DFT results

Calculations on an N atom (bonded to 2 C and Si) of gaseous (diethylamino)trimethylsilane (SiMe3(NEt2)) (isolated molecule) with r2SCAN ΔSCF on r2SCAN+rVV10 geometries yield a core-level N 1s binding energy (from the vacuum level, calibrated to one measured line) of 403.38 eV, a core-level N 1s binding-energy shift (relative to N bonded to 3 H in gaseous NH3) of -2.14 eV, an initial-state part of the N 1s shift (relative to N bonded to 3 H in gaseous NH3) of -0.31 eV and a final-state (screening) part of the N 1s shift (relative to N bonded to 3 H in gaseous NH3) of -1.83 eV.
Calculations on a surface N atom (bonded to 4 Si; 4.0 Å below the adsorbate-free surface's top heavy atom) beside reacted NF3 (split into N2 (with N from the slab, with no bond to the surface), 2 × F (on Si) and HF (with H from the slab, with no bond to the surface)) on non-crystalline Si3N4 functionalized with NH2 at 4.3 groups/nm² and NH at 4.3 groups/nm² (adsorbate coverage of 0.86 per nm²) with r2SCAN ΔSCF on r2SCAN+rVV10 geometries (remark: its lab check passed, but had no case like this; one small patch, and a learned potential made the glass; the surface is metastable, as it has a lower form; other products may be lower) yield a core-level N 1s binding energy (from the vacuum level of the adsorbate-free surface, calibrated to one measured line) of 401.83 eV, a core-level N 1s binding-energy shift (relative to the substrate's own line) of 0.81 eV, an initial-state part of the N 1s shift (relative to the substrate's own line) of 0.91 eV and a final-state (screening) part of the N 1s shift (relative to the substrate's own line) of -0.10 eV.
With PBEsol ΔSCF on r2SCAN+rVV10 geometries, we obtain for an N atom (in C2H6N; bonded to 2 C, and to Al of the surface) of the adsorbed product of the step SiMe3(NMe2) → SiMe3* + NMe2* on bare AlN(10-10) (coverage 1.08 per nm²) (remark: its lab check passed, but had no case like this; the product may have lower forms) a core-level N 1s binding energy (from the vacuum level of the adsorbate-free surface, calibrated to one measured line) of 402.37 eV and a core-level N 1s binding-energy shift (relative to the substrate's own line) of 1.02 eV.
With r2SCAN ΔSCF on r2SCAN+rVV10 geometries, we obtain for an N atom (bonded to 2 C and Ta; N-C 1.45 Å, N-Ta 2.06 Å; one of 4 alike) of intact adsorbed Ta(NMe2)5 on Si(100)-(2×1), with one OH and one H on each dimer, and every OH on the same side of the row (coverage 0.85 per nm²) (remark: its lab check passed, but had no case like this) a core-level N 1s binding energy (from the vacuum level of the adsorbate-free surface, calibrated to one measured line) of 401.95 eV.
Calculations on an N atom (bonded to 2 C and Hf, and to Ir of the surface; one of 2 alike) of intact adsorbed Hf(NMe2)4 on Ir(111) with a quarter monolayer of O adsorbed at fcc hollows in a (2×2) pattern (adsorbate coverage of 0.98 per nm²) with PBEsol ΔSCF on r2SCAN+rVV10 geometries (remark: its lab check passed, but had no case like this) yield a core-level N 1s binding energy (from the Fermi level, calibrated to one measured line) of 398.04 eV.
With PBEsol ΔSCF on r2SCAN+rVV10 geometries, we obtain for an N atom (in C4H11NSi; bonded to 2 C and Si; accepting an H bond from O) of the adsorbed product of the step O-SiH2(NEt2)* + H → O-SiH(NEt2)* + H2 (earlier: SiH2(NEt2)2 binds at O-H and loses NEt2 as HNEt2) on α-cristobalite SiO2(101) with 4.9 Q³ silanols/nm² (adsorbate coverage of 0.61 per nm²) (remark: its lab check passed, but had no case like this; the product may have lower forms) a core-level N 1s binding energy (from the vacuum level of the adsorbate-free surface, calibrated to one measured line) of 404.51 eV.
With PBEsol ΔSCF on r2SCAN+rVV10 geometries, we obtain for an N atom (bonded to 2 C and Si) of gaseous (di-sec-butylamino)silane (SiH3(NsBu2)) (isolated molecule) a core-level N 1s binding energy (from the vacuum level, calibrated to one measured line) of 403.73 eV and a core-level N 1s binding-energy shift (relative to N bonded to 3 H in gaseous NH3) of -1.78 eV.
Calculations on an N atom (in H5N2, which has no bond to the surface; bonded to 2 H and N; donating an H bond to O) of reacted N2H4 (turned into H5N2 (with H from the slab, with no bond to the surface)) on (111)-oriented TiN with O on every N site of the next growth layer and H attached to one of every three such O atoms (adsorbate coverage of 1.08 per nm²) with r2SCAN ΔSCF on r2SCAN+rVV10 geometries (remark: its lab check passed, but had no case like this; an idealized termination; other products may be lower; the hole is probably overscreened in this small cell; a charge-transfer final state, so the main line may lie higher) yield a core-level N 1s binding energy (from the Fermi level, calibrated to one measured line) of 401.52 eV, a core-level N 1s binding-energy shift (relative to the substrate's own line) of 4.30 eV and a final-state (screening) part of the N 1s shift (relative to the substrate's own line) of 2.59 eV.
Calculations on an N atom (bonded to H and 2 C) of intact adsorbed imidazole on OH-terminated m-HfO2(-111) (terminal OH: 2.3 nm⁻², bridging OH: 2.3 nm⁻²) (adsorbate coverage of 0.76 per nm²) with PBEsol ΔSCF on r2SCAN+rVV10 geometries (remark: its lab check passed, but had no case like this) yield a core-level N 1s binding energy (from the vacuum level of the adsorbate-free surface, calibrated to one measured line) of 407.07 eV.
Calculations on an N atom (bonded to 2 C and Hf, and to Ga of the surface) of intact adsorbed HfCp(NMe2)3 on amorphous InGaZnO4 with 6.9 OH per nm² (coverage 0.86 per nm²) with r2SCAN ΔSCF on r2SCAN+rVV10 geometries (remark: its lab check passed, but had no case like this; one small patch, and a learned potential made the glass; the surface is metastable, as it has a lower form) yield a core-level N 1s binding energy (from the vacuum level of the adsorbate-free surface, calibrated to one measured line) of 403.28 eV.
With PBEsol ΔSCF on r2SCAN+rVV10 geometries, we obtain for an N atom (bonded to H and 2 C, and to Al of the surface) of intact adsorbed HNMe2 on amorphous Al2O3 surface with F at an areal density of 7.2 atoms/nm² (adsorbate coverage of 0.90 per nm²) (remark: its lab check passed, but had no case like this; one small patch, and a learned potential made the glass; the surface is metastable, as it has a lower form) a core-level N 1s binding energy (from the vacuum level of the adsorbate-free surface, calibrated to one measured line) of 407.27 eV.
Calculations on an N atom (in C6H15NSi; bonded to 2 C and Si) of reacted SiH3(NiPr2) (split into C6H15NSi (on Co) and 2 × H (on Co)) on bare Co(0001) (coverage 1.19 per nm²) with RPBE ΔSCF on r2SCAN+rVV10 geometries (remark: its lab check passed, but had no case like this; other products may be lower; the hole is probably overscreened in this small cell) yield a core-level N 1s binding energy (from the Fermi level, calibrated to one measured line) of 398.31 eV.